Relaxed structures from a DFT study of the reaction CH4* → CH3* + H* on Al/Sc-terminated Al3Sc(111) precovered with 8.6 CH3 per nm²

They can include metastable forms and reference structures, such as a clean host or a free molecule. Learned potentials proposed many of the starting structures, and made any amorphous part.

A slab (Al48C10H30Sc16), relaxed in rev-vdW-DF2 with the first 32 atoms held:
104
Lattice="11.5808 0 0 -5.7904 10.0292 0 0 0 25" pbc="T T F"
Sc 0 0 6
Al 2.895 0 6
Sc 5.79 0 6
Al 8.686 0 6
Al -1.448 2.507 6
Al 1.448 2.507 6
Al 4.343 2.507 6
Al 7.238 2.507 6
Sc -2.895 5.015 6
Al 0 5.015 6
Sc 2.895 5.015 6
Al 5.79 5.015 6
Al -4.343 7.522 6
Al -1.448 7.522 6
Al 1.448 7.522 6
Al 4.343 7.522 6
Al 1.448 0.836 8.364
Al 4.343 0.836 8.364
Al 7.238 0.836 8.364
Al 10.133 0.836 8.364
Sc 0 3.343 8.364
Al 2.895 3.343 8.364
Sc 5.79 3.343 8.364
Al 8.686 3.343 8.364
Al -1.448 5.85 8.364
Al 1.448 5.85 8.364
Al 4.343 5.85 8.364
Al 7.238 5.85 8.364
Sc -2.895 8.358 8.364
Al 0 8.358 8.364
Sc 2.895 8.358 8.364
Al 5.79 8.358 8.364
Al 4.374 9.211 10.633
Al 0.002 1.66 10.746
Sc 2.923 1.723 10.695
Al 5.794 1.652 10.746
Al -1.444 4.186 10.723
Al 7.258 4.188 10.749
Al -2.921 6.678 10.708
Al 2.85 6.659 10.729
Sc 5.798 6.713 10.745
Al -4.333 9.202 10.712
Sc 8.694 1.658 10.79
Al 1.468 4.172 10.754
Al 4.359 4.233 10.754
Sc -0.044 6.685 10.797
Al -1.429 9.209 10.759
Al 1.445 9.206 10.778
Al 4.243 7.649 12.826
Al 2.795 0.01 12.878
Al 4.456 2.473 13.045
Al -1.338 2.357 13.063
Al 1.511 2.519 13.116
Al 7.274 2.635 13.05
Al -0.134 4.929 13.051
Sc -2.888 5.009 13.125
Al 5.718 5.091 13.125
Al 1.474 7.409 13.083
Sc 5.785 9.96 13.094
Sc 5.783 0.002 13.229
Sc 2.885 5.003 13.201
Al -1.563 7.67 13.164
Al 2.799 9.925 13.152
Al -4.332 7.537 13.276
C -1.103 5.124 14.939
C 10.699 1.481 14.95
C 4.694 1.731 14.991
C 7.795 3.424 14.951
C 4.903 5.291 15.034
C 1.984 6.703 14.999
C 1.85 3.149 15.081
C -1.21 8.362 15.106
C 6.618 8.367 15.124
C 1.933 9.991 15.071
H 0.054 0.921 15.155
H 7.797 4.505 15.208
H -2.001 5.742 15.159
H 5.592 1.198 15.348
H 5.617 8.81 15.299
H 3.815 1.225 15.414
H 2.746 3.689 15.42
H 3.909 4.968 15.38
H -0.301 5.699 15.422
H 1.924 5.66 15.354
H 5 6.329 15.38
H 2.905 7.143 15.407
H -0.966 9.399 15.377
H 0.992 9.501 15.371
H 9.888 0.961 15.475
H -0.694 2.407 15.514
H 4.775 2.704 15.503
H 8.65 2.965 15.465
H 6.893 3.061 15.467
H 0.981 3.642 15.533
H -1.208 4.197 15.517
H 1.154 7.189 15.534
H -2.236 8.245 15.494
H 2.692 9.347 15.546
H 7.763 0.934 15.58
H 1.951 2.167 15.571
H 5.592 4.68 15.638
H -4.21 9.025 15.584
H 6.596 7.445 15.729
H -0.565 7.722 15.722
